1. 3C-SiC in F-43m, N on C's site next to a vacancy of Si, 3C polytype, charge -1, spin 1, about C3v symmetry, nucleus: Si with 4 C at 1.87 to 1.89 Å, 4.64 Å from the atom with the most spin, mean of 3 alike: PBEsol on HSE06 geometries atomic spin population (Voronoi partitioning) 0.004 electrons
2. Si-I, Te-Au pair (Te_Si–Au_Si), charge +1, spin 1, about C3v symmetry, nucleus: Si with 4 Si at 2.34 to 2.36 Å, 3.86 Å from the atom with the most spin, mean of 6 alike: r2SCAN on HSE06 geometries (remark: the ground state is unsure) atomic spin population (Voronoi partitioning) 0.039 electrons
3. HfO2 in Pca21, La on Hf's site next to Ta on Hf's site, charge -1, spin 1/2, about C1 symmetry, nucleus: Hf with 7 O at 2.03 to 2.27 Å, 3.43 Å from the atom with the most spin: r2SCAN on HSE06 geometries (remark: the electron may be partly the host's own) atomic spin population (Voronoi partitioning) 0.002 electrons